DFT results

Formula; Symmetry; System; Functional; Remark; Result
Ir2Co5; No. 166; -; optB88-vdW; -; total magnetic moment per atom 1.2 μ_B/atom
Ga5Al3N7P; No. 8; -; DD-PBE0; -; "theoretical max. energy gap near EF 1.204 eV; theoretical gap between the highest occupied and lowest unoccupied levels 1.204 eV"
InGaSe3; P21/m; sheet, 4 layers; GAM; -; average electron effective mass 0.28 mₑ
Cs2TaBrI5; No. 107; S(Br), substitution level 1/4; LDA; doubtful: it includes the strain energy of another functional's geometry; substitution energy E_sub 0.1 eV
Mg6In2N; No. 225; In(N)⁰, 72-atom supercell; LDA; -; DOS near EF (about ±0.4 eV) 0.372 states/eV per atom
Pd6NiCu; No. 123; Ni(Cu)⁰, 32-atom supercell; r2SCAN; doubtful: the cells may be in different spin or electronic states, so their differences needn't come from the stated change; "DOS near EF (about ±0.4 eV) 1.084 states/eV per atom; spin polarisation of the electronic states near the Fermi level -43.18 %; net spin magnetization integrated over the cell 12.07 Bohr magnetons; largest single-site spin moment (m_max) 1.175 Bohr magnetons"
Hf3PdNiAuAl3; No. 143; Pd(Hf)⁰, 27-atom supercell; PBEsol; -; DOS near EF (about ±0.4 eV) 0.571 states/eV per atom
HfZrAg; I4mm; -; MACE-MPA-0 (machine-learned potential); -; lowest q = 0 optical phonon frequency ν_opt (minus sign if imaginary) 104.5 1/cm